Simulation summary

1. AlCrMn (space group P4/nmm, No. 129): PBEsol+DMFT largest lasting moment of a d shell in the paramagnet 0.459 μB, largest instantaneous moment of a d shell 2.061 μB, mass enhancement of the quasiparticles 1.447
2. PdPt2Te3Se3 (space group R3): PBEsol+DMFT largest lasting moment of a d shell in the paramagnet 0.048 μB, largest instantaneous moment of a d shell 0.868 μB, mass enhancement of the quasiparticles 1.016
3. Ti<sub>2</sub>ScN<sub>3</sub> (space group Immm, No. 71): PBEsol+DMFT largest lasting moment of a d shell in the paramagnet 0.109 μB, largest instantaneous moment of a d shell 1.405 μB, mass enhancement of the quasiparticles 1.169
4. TiSnSe<sub>2</sub>Te<sub>2</sub> (space group P3m1, No. 156): PBEsol+DMFT largest lasting moment of a d shell in the paramagnet 0.100 μB, largest instantaneous moment of a d shell 1.491 μB, mass enhancement of the quasiparticles 1.062
5. NiNb<sub>2</sub>Si<sub>2</sub> (space group Immm, No. 71): PBEsol+DMFT largest lasting moment of a d shell in the paramagnet 0.060 μB, largest instantaneous moment of a d shell 1.723 μB, mass enhancement of the quasiparticles 1.114
6. ScNbCo4 (space group F-43m), +2% biaxial strain in the (110) plane, other dimensions held: PBEsol+DMFT largest lasting moment of a d shell in the paramagnet 0.284 μB, largest instantaneous moment of a d shell 1.782 μB, mass enhancement of the quasiparticles 1.477
7. cubic perovskite BaNbO3 (space group Pm-3m), at 15 GPa: PBEsol+DMFT largest lasting moment of a d shell in the paramagnet 0.148 μB, largest instantaneous moment of a d shell 1.477 μB, mass enhancement of the quasiparticles 1.194
8. Ti<sub>3</sub>WC<sub>4</sub> (space group P-6m2, No. 187): PBEsol+DMFT largest lasting moment of a d shell in the paramagnet 0.144 μB, largest instantaneous moment of a d shell 1.519 μB, mass enhancement of the quasiparticles 1.093
9. TiW<sub>4</sub>Ta<sub>3</sub> (space group Pmm2, No. 25): PBEsol+DMFT largest lasting moment of a d shell in the paramagnet 0.121 μB, largest instantaneous moment of a d shell 1.586 μB, mass enhancement of the quasiparticles 1.024
10. Ga<sub>4</sub>Ti<sub>2</sub>La (space group I4/mmm, No. 139): PBEsol+DMFT largest lasting moment of a d shell in the paramagnet 0.340 μB, largest instantaneous moment of a d shell 1.669 μB, mass enhancement of the quasiparticles 1.227
11. MoZrN (space group P4/nmm, No. 129), uniaxial [110] strain of -1%: PBEsol+DMFT largest lasting moment of a d shell in the paramagnet 0.094 μB, largest instantaneous moment of a d shell 1.736 μB, mass enhancement of the quasiparticles 1.073
12. Ni<sub>2</sub>ZrSi<sub>2</sub> (space group I4/mmm, No. 139), under biaxial strain of +1.2% in the (001) plane: PBEsol+DMFT largest lasting moment of a d shell in the paramagnet 0.057 μB, largest instantaneous moment of a d shell 0.965 μB, mass enhancement of the quasiparticles 1.138